Calculated properties

compound	space group	system	theory	remark	result
Mg2CdS3	Fdd2	S on Cd's site, in the growth that favours it most	r²SCAN with HSE06 band edges	-	E_form at the VBM (q = +3) 0.95 eV; E_form at the VBM (q = +2) 0.67 eV; E_form at the VBM (q = +1) 1.07 eV; E_form at the VBM (q = 0) 2.16 eV; E_form at the VBM (q = -1) 4.48 eV; E_form at the VBM (q = -2) 6.93 eV
Sr5CaAl2O8F2	Fmm2	Ca vacancy, in the growth that favours it most	r²SCAN with HSE06 band edges	-	E_form at the VBM (q = +1) 2.97 eV; E_form at the VBM (q = -1) 3.37 eV; E_form at the VBM (q = -2) 4.84 eV
stannite BeCu2S4Sn	-	fluorine-for-sulfur substitution (F_S), in the growth that favours it most	r²SCAN with HSE06 band edges	-	E_form at the VBM (q = -1) 2.23 eV
AgGaSe4Zn2	I-42m, no. 121	lithium-for-zinc substitution (Li_Zn), in the growth that favours it most	r²SCAN with HSE06 band edges	-	E_form at the VBM (q = 0) 0.92 eV; E_form at the VBM (q = -1) 0.98 eV
LiZn(CO3)(OH)	Pmn21, no. 31	erbium-for-lithium substitution (Er_Li), in the growth that favours it most	r²SCAN with HSE06 band edges	further charges may be stable	E_form at the VBM (q = +2) -2.84 eV; E_form at the VBM (q = +1) 1.34 eV; E_form at the VBM (q = 0) 5.62 eV
GeK2Se3	P-1, no. 2	hydrogen interstitial (H_i), in the growth that favours it most	r²SCAN+rVV10 with HSE06 band edges	-	E_form at the VBM (q = +1) 0.08 eV; E_form at the VBM (q = 0) 1.85 eV; E_form at the VBM (q = -1) 3.04 eV
HgBeSe2	I-42d	F on Se's site, in the growth that favours it most	r²SCAN with HSE06 band edges	-	E_form at the VBM (q = +1) 0.52 eV; E_form at the VBM (q = -1) 2.85 eV; E_form at the VBM (q = -2) 5.21 eV; E_form at the VBM (q = -3) 7.38 eV
C14H14Cl2N4Zn	P21, no. 4	chlorine-site vacancy (V_Cl), site 2a at 0.08 0.18 0.37, in equilibrium with the phases into which the crystal would decompose	r²SCAN+rVV10 with HSE06 band edges	-	E_form at the VBM (q = +1) -1.67 eV; E_form at the VBM (q = 0) 1.64 eV; E_form at the VBM (q = -1) 5.76 eV